[PBE0-D4//rev-vdW-DF2] solid In(iPr-amd)3, molecular crystal, space group R3, 1 formula unit per primitive cell, an ordered model of a disordered crystal (remark: the same calculation in rev-vdW-DF2 missed its lab check on differences between like compounds): sublimation energy excluding zero-point and thermal contributions = 112.1 kJ mol⁻¹, heat of sublimation at 298 K = 109.3 kJ mol⁻¹, D4 dispersion contribution to the static sublimation energy = 142.4 kJ mol⁻¹
[DD-RSH-CAM] WO3 (P21/c, No. 14), P_W center: minimum P–O interatomic distance in charge state +3 = 1.48 angstrom, off-centre displacement of the P atom at charge +3 = 0.76 angstrom, minimum P–O interatomic distance in charge state +2 = 1.46 angstrom, off-centre displacement of the P atom at charge +2 = 0.75 angstrom, minimum P–O interatomic distance in charge state -1 = 1.49 angstrom, off-centre displacement of the P atom at charge -1 = 0.51 angstrom
[DFT-PBEsol] Ca2Pd2Ga (C2/c, No. 15), r2SCAN-optimized geometry with lattice parameters b < c < a: vF (Fermi-surface average) = 5.34 ×10⁵ m/s
[RPBE//rev-vdW-DF2] reaction Ru(CH3)Cp(CO)2* → Ru(cyclo[CCHCHCHCH])(CH3)(CO)2* + H* on Ru(0001) (remark: this method puts whole depositions too far uphill): ΔE_rxn (species adsorbed separately) = -1.12 eV